First-principles data

When mu-W6Fe7(10-11) surface (thickness t = 4.0 Å) is calculated with DFT-PBEsol, the average nearest-neighbor distance ⟨d_NN⟩ is 2.409 Å, the slab thickness between the outermost nuclei is 3.389 Å and the closest atom–atom distance is 2.331 Å.

We ran DFT-r2SCAN on the (11-20) surface of In2CuAu3Sn3 [P3m1] (9.2 Å film) and found that its average nearest-neighbor distance ⟨d_NN⟩ is 2.740 Å, its slab thickness between the outermost nuclei is 7.316 Å and its closest atom–atom distance is 2.655 Å.

When LiNbOsSn(110) surface [F-43m] (thickness t = 13.4 Å) is calculated with DFT-r2SCAN, the average nearest-neighbor distance ⟨d_NN⟩ is 2.664 Å, the slab thickness between the outermost nuclei is 12.96 Å and the closest atom–atom distance is 2.578 Å.

We ran DFT-HSE06 on ordered BeHg0.5Zn0.5Se2(010) surface [Cm] (thickness t = 5.8 Å) and found that its average nearest-neighbor distance ⟨d_NN⟩ is 2.263 Å, its slab thickness between the outermost nuclei is 4.588 Å and its closest atom–atom distance is 2.161 Å.

When Cs2Rb2AgAu3S2Se2 [P1] is calculated with DFT-HSE06, the average nearest-neighbor distance ⟨d_NN⟩ is 2.725 Å, the cell parameter a is 7.869 Å, the cell parameter along the b axis is 7.861 Å, the unit-cell edge length c is 8.062 Å, the average nearest-neighbor distance around Ag (CN = 4) is 2.647 Å and the average nearest-neighbor distance around Au (CN = 4) is 2.643 Å.

When BaAgBi(100) surface [P4/nmm] (thickness t = 12.4 Å) is calculated with DFT-r2SCAN, the average nearest-neighbor distance ⟨d_NN⟩ is 3.082 Å, the slab thickness between the outermost nuclei is 10.35 Å and the closest atom–atom distance is 2.874 Å.

We ran DFT-PBEsol on EuRhSi3(100) surface [I4mm] (thickness t = 4.2 Å) and found that its average nearest-neighbor distance ⟨d_NN⟩ is 2.512 Å, its slab thickness between the outermost nuclei is 2.299 Å and its closest atom–atom distance is 2.371 Å.

We ran DFT-PBEsol on a thin film exposing the (10-10) face of La6In2Sb (film thickness ~8 Å, plane indexed on the ordered lattice, Zn replacing the outermost In atoms) and found that its average nearest-neighbor distance ⟨d_NN⟩ is 3.127 Å, its distance between the outermost atomic planes is 5.311 Å and its separation between a replacement atom and the closest atom in the rest of the thin film is 2.968 Å.

When MgZr2N3(001) surface [Pnma] (thickness t = 14.3 Å) is calculated with DFT-r2SCAN, the average nearest-neighbor distance ⟨d_NN⟩ is 2.165 Å, the slab thickness between the outermost nuclei is 12.67 Å and the closest atom–atom distance is 2.079 Å.

We ran DFT-PBEsol on Mg3RhPt2In3(10-10) surface [P-62m] (thickness t = 6.7 Å) and found that its average nearest-neighbor distance ⟨d_NN⟩ is 2.703 Å, its slab thickness between the outermost nuclei is 5.127 Å and its closest atom–atom distance is 2.689 Å.

When fluorite-type AuGa2(111) surface (thickness t = 3.5 Å) is calculated with DFT-r2SCAN, the average nearest-neighbor distance ⟨d_NN⟩ is 2.557 Å, the slab thickness between the outermost nuclei is 1.155 Å and the closest atom–atom distance is 2.557 Å.

We ran DFT-r2SCAN on Y2CuGa(110) surface [Fm-3m] (thickness t = 12.3 Å) and found that its average nearest-neighbor distance ⟨d_NN⟩ is 2.940 Å, its slab thickness between the outermost nuclei is 10.05 Å and its closest atom–atom distance is 2.821 Å.